[PBEsol ΔSCF on r2SCAN+rVV10 geometries] α-cristobalite SiO2(101) with 4.9 Si-CH3 per nm², surface Si atom (bonded to 3 O, and to N of the adsorbate; 2.1 Å below the adsorbate-free surface's top heavy atom) beside reacted Sn(NMe2)4 (split into C7H21N3Sn (with CH3 from the slab, with no bond to the surface) and C2H6N (on Si)), coverage 0.61 per nm² (remark: its lab check passed, but had no case like this; other products may be lower): BE(Si 2p3/2) relative to E_vac of the surface prior to adsorption (single-line experimental calibration) = 106.79 eV, Si 2p3/2 core-level shift with respect to the substrate line = -0.42 eV
[HSE06 ΔSCF on r2SCAN+rVV10 geometries] hydrogen-passivated Si(100)-2×1 surface with a single H on every dimer atom, surface Si atom (bonded to H and Si, and to 2 O of the adsorbate; 1.2 Å above the adsorbate-free surface's top heavy atom) beside reacted RuO4 (split into O2Ru (on Si) and 2 × O (on Si)), adsorption density 0.85 nm⁻² (remark: its lab check passed, but had no case like this; other products may be lower): BE(Si 2p3/2) relative to E_vac of the surface prior to adsorption (single-line experimental calibration) = 105.63 eV, Si 2p3/2 core-level shift with respect to the substrate line = 1.71 eV
[RPBE ΔSCF on r2SCAN+rVV10 geometries] clean NiSi(010) (Pnma setting, b the shortest axis), Si atom (bonded to 3 H, and to 2 Ni and Si of the surface) of intact adsorbed SiH3, adsorption density 0.89 nm⁻² (remark: its lab check passed, but had no case like this; the thin slab distorts; the surface is metastable, as it has a lower form; at best metastable, as a reacted form is lower): Si 2p3/2 core-level binding energy relative to EF (calibrated against one experimental peak) = 100.15 eV, Si 2p3/2 core-level shift with respect to the substrate line = 0.47 eV